magnesium metasilicate perovskite / HSE / calculated Eg^dir 7.895 eV [experiment: MgSiO3 (enstatite, Pbca): band gap 8.8 eV (300 K, normal-incidence specular reflectance)]
NaInS2 (R-3m), +2% biaxial strain in the (0001) plane / mBJ / calculated Eg^dir 3.340 eV
ordered Al0.75In0.25N (P-43m), at 4.5 GPa / PBE+D4 / calculated Eg^dir 2.678 eV
YScBN3 (Imm2) / LDA / calculated Eg^dir 0.831 eV